a Wulff-shaped particle of θ (C2/m) Al2O3, with water at a chemical potential of -1.5 eV from a free molecule's energy at 0 K, from bulk and surface energies alone by PBEsol on r2SCAN+rVV10 geometries (remark: the same calculation in r2SCAN+rVV10 missed its lab check) → equivalent sphere diameter below which it is more stable than the α (corundum, R-3c) phase (at that phase's density) 2.1 nm